Simulation summary

formula, method, conduction band offset (In0.8125Al0.1875As relative to GaAs0.6875Sb0.3125) [eV], valence band offset (GaAs0.6875Sb0.3125 relative to In0.8125Al0.1875As) [eV], calculated band gap E_g of GaAs0.6875Sb0.3125 [eV], calculated band gap E_g of In0.8125Al0.1875As [eV]
"GaAs1−xSbx (x = 0.3125)/InxAl1−xAs (x = 0.8125), strained to InP (001)", HSE06+SOC, -0.226, 0.349, 0.628, 0.751